Simulation summary

When C diffusion along the coincidence interface of Mo(110) with bcc Ta(110) (9:8 surface cells in registry, relative rotation 19.5°, tantalum strained by 1.1% and 1.1%) is calculated with r2SCAN meta-GGA (remark: this method missed its lab check; an idealized interface; metastable, as the host can rebuild around the defect; the defect probably lies lower away from the interface; an atom of the conductor has entered the other material), the total activation energy for diffusion along [1̄11] is 1.39 eV, the total activation energy for diffusion along [11̄2] is 1.39 eV, the activation energy in the easiest direction minus the bulk value is 0.07 eV and the segregation-corrected activation energy difference, Q_gb + E_seg − Q_bulk (easiest direction) is -1.34 eV.
We ran r2SCAN meta-GGA on tin-doped InAlP₂ (P-4m2) with [Sn_Al] = 1.4×10²¹ cm⁻³ (12.5% of that sublattice) (ordered alloy, periodic dopants (q = 0, site sym. -42m), undoped r2SCAN cell) (remark: not checked against measurements) and found that its avg. NN bond length at the Sn atom is 2.600 Å, its Sn off-centering distance is 0.00 Å, its mag. moment/dopant is 0.84 μ_B and its average first-shell distance around the replaced atom in the undoped lattice is 2.389 Å.
We ran r2SCAN-D4/SMD//B3LYP-D4 with no outer waters and a literature proton hydration energy on the deprotonation of [Mg(C₃H₂O₄)(H₂O)₄] to [Mg(C₃H₂O₄)(OH)(H₂O)₃]⁻ and H⁺ in aqueous solution (ligand, in any protonation state: malonate) (remark: the same calculation in ωB97M-V/SMD missed its lab check; the method's mean absolute error on like measurements is 4.0 log units) and found that its pKa value at 25 °C is 15.3.
We ran r2SCAN+rVV10 on the band of the symmetric Si-C stretch of CH3 bonded to Si (mixed with the bend of NH bonded to two Si; one mode per cell) at the reacting site after the step N-H* + SiMe3(NMe2) → N-SiMe3* + HNMe2 on α-cristobalite SiO2(101) with 4.9 NH2 per nm² (1.6 nm² cell) (remark: one of several forms of this termination; the product may have lower forms; less sure, as it couples to atoms that were held) and found that its relative weight of the specified vibration in the band is 65 %.
When a nearest-neighbor S_O–Y_Hf pair in monoclinic hafnia (+3 charge state, on the oxygen site with 3 hafnium neighbors between 2.04 and 2.14 Å) is calculated with r2SCAN meta-GGA (remark: such values missed their lab check), the initial-state O 1s core-level binding energy shift relative to the pristine crystal for an atom 3.2 Å from the defect center is 0.44 eV, the initial-state ΔE_B(O 1s), defective minus perfect crystal, for a single atom 3.3 Å from the defect centre (lower signed value of 2 site types there) is 0.66 eV, the O 1s BE shift vs. defect-free bulk in the initial-state approximation (single atom 3.3 Å from the defect centre, higher-valued of 2 environments at this distance) is 0.93 eV, the initial-state O 1s core-level binding energy shift relative to the pristine crystal for an atom 3.4 Å from the defect center is 0.70 eV, the initial-state O 1s core-level binding energy shift relative to the pristine crystal for an atom 3.8 Å from the defect center is 0.42 eV and the initial-state O 1s core-level binding energy shift relative to the pristine crystal for an atom 4.3 Å from the defect center is 0.82 eV.
We ran r2SCAN meta-GGA on nickel diffusion by exchange with a vacancy in cubic Au (gold) (Fm3̄m) (on the Au sublattice, in a pair with one Au vacancy) (remark: not checked against measurements) and found that its activation energy for migration in three dimensions is 0.68 eV, its E_saddle,max (solute hops) − E_min (solute–vacancy pair) is 0.68 eV and its solute–vacancy binding energy (positive = attractive) is 0.02 eV.
We ran r2SCAN ΔSCF on r2SCAN+rVV10 geometries on a surface O atom (bonded to 2 Si; 0.9 Å below the adsorbate-free surface's top heavy atom) beside reacted GeCl4 (split into Cl3Ge (on Si) and Cl (on Si)) on OH- and H-passivated Si(100)-2×1 (one of each per dimer, OH lining one side of the row and H the other) (adsorbed at a surface density of 0.85 × 10¹⁴ per cm²) (remark: its lab check passed, but had no case like this; the surface is metastable, as it has a lower form; includes a rearrangement of the slab; other products may be lower) and found that its O 1s BE (vs. E_vac of the adsorbate-free surface, one-point calibration to experiment) is 535.68 eV.
We ran r2SCAN meta-GGA on a single quintuple layer of Al₂Se₂Te in the α-In₂Se₃ type with Se-Al-Te-Al-Se atomic sheets from the bottom (in a form that is polar, but stacked as AbBaC, on the polar form's lattice) (remark: not checked against measurements) and found that its total-energy difference E − E(polar) is -15.12 meV per 5-atom cell.
When [WF₂(OH)₄]2− in water (octahedral structure, 2S + 1 = 3) is calculated with B3LYP-D4/C-PCM with 12 explicit outer waters, the mean bond length ⟨W–F⟩ is 2.066 Å, the average W–O(hydroxide) bond length is 2.028 Å, the number of hydrogen bonds accepted from the solute by outer-shell water molecules is 3 and the number of solute–outer water hydrogen bonds with the solute as acceptor is 9.
When polar orthorhombic ZrO₂ (space group 29) with cation-site Er at 6.25% and compensating O vacancies on 1.56% of the O sublattice (film orientation (111), biaxial strain +2%, one Zr₃₀Er₂O₆₃ SQS, switching path: uniform, via Pbcm, oxygen through the cation planes) is calculated with DFT-LDA (remark: not checked against measurements), the transition-state energy for polarization switching, relative to the initial polar state is 152.5 meV per formula unit, the energy of the switched state relative to the initial state, with the dopant sites unchanged is -3.0 meV per formula unit and the P_sp (half the switching charge along c) is 70.2 μC/cm2.
We ran RPBE ΔSCF on r2SCAN+rVV10 geometries on a surface Co atom (bonded to 9 Co, and to Cl of the adsorbate; level with the adsorbate-free surface's top heavy atom; one of 6 alike) beside reacted SOCl2 (split into S (on Co), O (on Co) and 2 × Cl (on Co)) on bare Co(0001) (coverage 1.19 per nm²) (remark: other products may be lower; about the mean of a spin-split line) and found that its E_B(Co 2p3/2) − E_B(substrate Co 2p3/2) is -0.18 eV.
When near-interface oxygen vacancy in a-Al₂O₃/a-SiO₂ (6.1 Å into the amorphous SiO2 from interface 1, total charge 0, reaction: among the atoms of Si-Si + HF, a step that breaks F-H and forms Si-H and Si-F) is calculated with HISS (remark: one path at one site in one model; may include a change elsewhere in the stack; the reactants have a lower arrangement; not checked against measurements), the initial-state energy relative to the isolated neutral site and gas-phase HF is -0.09 eV.
When a free-standing 0.87 nm diameter [0001] nanowire of NbSi2 (P6222) (27 atoms per repeat, as Nb9Si18, 300 K, current along the wire) is calculated with PBEsol on rescaled r2SCAN geometries (remark: not checked against measurements; partly reconstructed from the ideal cut; functionals differ widely on its moments; very sensitive to the Fermi level), the ballistic Landauer conductance is 1.53 G₀, the G_ballistic/A is 0.200 ×10¹⁵ S/m², the per-area ballistic conductance ratio (G/A)/(G/A)_bulk is 0.568 and the electrical conductivity normalized to the bulk value for the same constant relaxation time is 0.142.
We ran r2SCAN+rVV10 on hydroxylated MgO(111), with 13.1 bridging OH per nm², after replacing 13.1 OH per nm² by F (0.92 nm² cell) and found that its highest occupied energy level in the top half of the slab with respect to vacuum is -8.11 eV.
When diffusion of chlorine along a Σ7 (321)[1̄11] symmetrical tilt grain boundary in face-centered cubic iridium is calculated with RPBE (remark: the same calculation in r2SCAN missed its lab check), the segregation energy relative to the most stable site in bulk Ir (negative = favourable) is -1.97 eV.
We ran r2SCAN + one-dimensional multiphonon theory with HSE06 coupling on a nearest-neighbor O_N–Hᵢ pair in GaN (gallium nitride) (net magnetization 1 μB (q = +1), 0 μB (q = 0), metastable geometry for q = 0) (remark: one charge is never the lowest (negative U); the pair isn't bound at some charges; one charge would lose its carrier to a band; such values missed their lab check badly, and real capture can be far faster) and found that its direct MPE electron capture cross section at 300 K (initial charge +1) is 7.6e-16 cm² and its direct MPE hole capture cross section at 300 K (initial charge 0) is 2e-22 cm².